Formula & System & Method & Remark & Result \\
\hline
hydroxylated α-cristobalite SiO$_2$(101) surface with a single-silanol density of 4.9 OH/nm² & etch step (*O)3Si(OH) + COF2(g) → (*O)3SiF + COF(OH)(g) (COF2 replacing OH), 1.63 nm² surface cell & HSE06-D3(BJ)//r2SCAN+rVV10 & not checked against measurements & initial-state adsorption energy E$_{ads}$ (negative values indicate binding) -0.40 eV; ΔE$_r$ from isolated reactants to desorbed products -0.72 eV; final-state energy before desorption, relative to the separated reactants -1.42 eV; desorption energy (E$_{des}$) of the gas-phase product 0.70 eV \\
otherwise H-terminated Si(110) & reaction BCl3(g) → BCl2* + Cl* (dissociative adsorption) at two bonded surface atoms (bare Si and bare Si), 1.25 nm² surface cell & r2SCAN+rVV10 & not checked against measurements & binding energy before reaction (negative if bound) -0.36 eV; reaction energy relative to the separated reactants -2.32 eV \\